First-principles data

| crystal | space group | system | method | maximum first-shell Hf–neighbour separation r_max [Å] | strain perpendicular to the (001) plane [%] |
|---|---|---|---|---|---|
| ordered Hf₀.₅Zr₀.₅O₂ | Pmmn | -2% biaxial strain in the (001) plane | GGA-PBEsol | 2.042 | 0.961 |